Calculated properties

r2SCAN predicts that interstitial He in Y4Hf4N9 (Immm) has an interstitial helium binding energy of -0.39 eV, a relaxation volume Ω_rel of an interstitial helium atom of 1.1 Å3 and a difference in total cell magnetic moment (with minus without one interstitial He atom) of 0.00 μB.
r2SCAN predicts that an interstitial helium atom in Cu5LaP3 (Cmcm) has an interstitial helium binding energy of -1.86 eV, a relaxation volume Ω_rel of an interstitial helium atom of 8.3 Å3 and a difference in total cell magnetic moment (with minus without one interstitial He atom) of 0.00 μB.
r2SCAN gives an interstitial helium atom in SnGa16Os6Sc6 (Fm-3m) an interstitial helium binding energy of -0.61 eV, a relaxation volume Ω_rel of an interstitial helium atom of 8.1 Å3 and a difference in total cell magnetic moment (with minus without one interstitial He atom) of 0.00 μB.
r2SCAN predicts that an interstitial helium atom in Ga16Os6Lu6Si (R3m) has an interstitial helium binding energy of -0.50 eV, a relaxation volume Ω_rel of an interstitial helium atom of 2.9 Å3 and a difference in total cell magnetic moment (with minus without one interstitial He atom) of 0.00 μB.
r2SCAN gives an interstitial helium atom in MoNb4O13 (Pm) an interstitial helium binding energy of -0.08 eV, a relaxation volume Ω_rel of an interstitial helium atom of 0.7 Å3 and a difference in total cell magnetic moment (with minus without one interstitial He atom) of 0.00 μB.
r2SCAN gives an interstitial helium atom in pentaniobium trisilicide (P6_3/mcm) an interstitial helium binding energy of -2.06 eV, a relaxation volume Ω_rel of an interstitial helium atom of 3.8 Å3 and a difference in total cell magnetic moment (with minus without one interstitial He atom) of 0.00 μB.
r2SCAN predicts that an interstitial helium atom in zinc tantalate (R3) (remark: in a cell of 18 atoms) has an interstitial helium binding energy of -0.37 eV and a relaxation volume Ω_rel of an interstitial helium atom of 3.0 Å3.
r2SCAN predicts that an interstitial helium atom in Re3ScN6 (P6_3/mcm) has an interstitial helium binding energy of -0.82 eV, a relaxation volume Ω_rel of an interstitial helium atom of 2.8 Å3 and a difference in total cell magnetic moment (with minus without one interstitial He atom) of 0.00 μB.
r2SCAN gives an interstitial helium atom in HfLaSbO6 (P312) an interstitial helium binding energy of -0.67 eV, a relaxation volume Ω_rel of an interstitial helium atom of 3.2 Å3 and a difference in total cell magnetic moment (with minus without one interstitial He atom) of 0.00 μB.
r2SCAN gives an interstitial helium atom in Zr2Y2Ba3Si16N28 (Cm) an interstitial helium binding energy of -0.08 eV, a relaxation volume Ω_rel of an interstitial helium atom of 0.3 Å3 and a difference in total cell magnetic moment (with minus without one interstitial He atom) of 0.00 μB.
r2SCAN predicts that an interstitial helium atom in lanthanum disilicate (P2_1/m) has an interstitial helium binding energy of -0.37 eV, a relaxation volume Ω_rel of an interstitial helium atom of 2.0 Å3 and a difference in total cell magnetic moment (with minus without one interstitial He atom) of 0.00 μB.
r2SCAN predicts that an interstitial helium atom in Nb7Ge2C6 (R-3m) has an interstitial helium binding energy of -1.91 eV, a relaxation volume Ω_rel of an interstitial helium atom of 4.6 Å3 and a difference in total cell magnetic moment (with minus without one interstitial He atom) of 0.00 μB.
r2SCAN gives an interstitial helium atom in Sn3Al3Pt4Pd4Hf6 (P-4m2) an interstitial helium binding energy of -1.03 eV, a relaxation volume Ω_rel of an interstitial helium atom of 2.5 Å3 and a difference in total cell magnetic moment (with minus without one interstitial He atom) of 0.00 μB.
r2SCAN predicts that an interstitial helium atom in TiLaS3 (Pnma) has an interstitial helium binding energy of -1.46 eV, a relaxation volume Ω_rel of an interstitial helium atom of 14.4 Å3 and a difference in total cell magnetic moment (with minus without one interstitial He atom) of 0.00 μB.
r2SCAN gives interstitial He in RbBaHf6N9 (P312) an interstitial helium binding energy of -0.12 eV, a relaxation volume Ω_rel of an interstitial helium atom of 0.6 Å3 and a difference in total cell magnetic moment (with minus without one interstitial He atom) of 0.00 μB.
r2SCAN predicts that an interstitial helium atom in Hf2CaN2 (R-3m) has an interstitial helium binding energy of -1.40 eV, a relaxation volume Ω_rel of an interstitial helium atom of 3.0 Å3 and a difference in total cell magnetic moment (with minus without one interstitial He atom) of 0.94 μB.
r2SCAN predicts that interstitial He in Si2ON2 (Ima2) has an interstitial helium binding energy of -0.48 eV, a relaxation volume Ω_rel of an interstitial helium atom of 3.2 Å3 and a difference in total cell magnetic moment (with minus without one interstitial He atom) of 0.00 μB.
r2SCAN gives an interstitial helium atom in zirconia (C2/m) an interstitial helium binding energy of -0.13 eV, a relaxation volume Ω_rel of an interstitial helium atom of 0.8 Å3 and a difference in total cell magnetic moment (with minus without one interstitial He atom) of 0.00 μB.
r2SCAN gives an interstitial helium atom in W2Rb3Si2N8 (P-4m2) an interstitial helium binding energy of -0.02 eV, a relaxation volume Ω_rel of an interstitial helium atom of 0.1 Å3 and a difference in total cell magnetic moment (with minus without one interstitial He atom) of 0.00 μB.
r2SCAN predicts that an interstitial helium atom in CuPt7Y6 (R-3) (remark: in a cell of 14 atoms) has an interstitial helium binding energy of -1.68 eV and a relaxation volume Ω_rel of an interstitial helium atom of 7.2 Å3.
r2SCAN predicts that an interstitial helium atom in Nb4LuO8 (P-6m2) (remark: in a cell of 13 atoms) has an interstitial helium binding energy of -0.39 eV and a relaxation volume Ω_rel of an interstitial helium atom of 2.4 Å3.
PBEsol gives an interstitial helium atom in Nb2CaO4 (Cmm2) an interstitial helium binding energy of -0.49 eV, a relaxation volume Ω_rel of an interstitial helium atom of 2.0 Å3 and a difference in total cell magnetic moment (with minus without one interstitial He atom) of 0.00 μB.
r2SCAN gives interstitial He in Ba2U2O7 (Fd-3m) an interstitial helium binding energy of -0.64 eV, a relaxation volume Ω_rel of an interstitial helium atom of 2.2 Å3 and a difference in total cell magnetic moment (with minus without one interstitial He atom) of 0.00 μB.
r2SCAN gives an interstitial helium atom in CrNa3O4 (P-42m) (remark: in a cell of 16 atoms, sensitive to the k-mesh) an interstitial helium binding energy of -0.23 eV.